{"formula": "amorphous InGaZnO4 cooled from the melt at 270 K/ps", "case": "Ga atom (bonded to 4 O; 2.60 Å from the defect) at interstitial H (charge -1; as a hydroxyl; nearest metals Ga at 2.5 Å, Zn at 2.6 Å, Ga at 2.6 Å, In at 2.8 Å and Ga at 3.0 Å)", "xc": "r²SCAN", "remark": "such values missed their lab check; a learned potential made the glass; metals trap two of the electrons, and in HSE06 such forms are almost never as stable as charge +1; includes a lasting rearrangement of the glass", "gallium-71 quadrupolar coupling C_Q [MHz]": -18.1, "asymmetry parameter of the nuclear quadrupole interaction": 0.07}